Calculated properties

Compound	System	Functional	Remark	Electron-impact ionization rate coefficient (Maxwellian electrons, kT = 2 eV) [m³/s]	Electron-impact ionization rate coefficient (Maxwellian electrons, kT = 3 eV) [m³/s]	Electron-impact ionization rate coefficient (Maxwellian electrons, kT = 5 eV) [m³/s]	Electron-impact ionization rate coefficient (Maxwellian electrons, kT = 10 eV) [m³/s]
gaseous HfPh(OMe)3	name: trimethoxo(phenyl)hafnium	binary-encounter-Bethe (BEB) theory on G0W0 levels//ωB97X-D3(BJ)	not checked against measurements	1.2e-15	8.4e-15	5e-14	2.4e-13
gaseous SiF(OSiH3)	name: fluoro(siloxo)silicon	binary-encounter-Bethe (BEB) theory on G0W0 levels//ωB97X-D3(BJ)	not checked against measurements	1.6e-16	1.5e-15	1.1e-14	6.2e-14
gaseous Co(CO)	name: carbonylcobalt	binary-encounter-Bethe (BEB) theory on G0W0 levels//ωB97X-D3(BJ)	not checked against measurements; spin-contaminated	6.4e-16	3.2e-15	1.4e-14	5.9e-14
gaseous SnCl3(OEt)	name: trichloro(ethoxo)tin	binary-encounter-Bethe (BEB) theory on G0W0 levels//ωB97X-D3(BJ)	not checked against measurements	2.9e-16	3.1e-15	2.4e-14	1.4e-13
gaseous SnFBr	name: bromofluorotin	binary-encounter-Bethe (BEB) theory on G0W0 levels//ωB97X-D3(BJ)	not checked against measurements	3e-16	2.4e-15	1.5e-14	7.3e-14
gaseous GeI	name: iodogermylidyne radical	binary-encounter-Bethe (BEB) theory on G0W0 levels//ωB97X-D3(BJ)	not checked against measurements	1e-15	5.9e-15	2.7e-14	1e-13
gaseous Zn(SiH3)	name: (silyl)zinc	binary-encounter-Bethe (BEB) theory on G0W0 levels//ωB97X-D3(BJ)	not checked against measurements	7.9e-16	4.2e-15	2e-14	7.9e-14
gaseous AlClBr2	name: dibromochloroaluminium	binary-encounter-Bethe (BEB) theory on G0W0 levels//ωB97X-D3(BJ)	not checked against measurements	3.1e-16	3e-15	2.1e-14	1.1e-13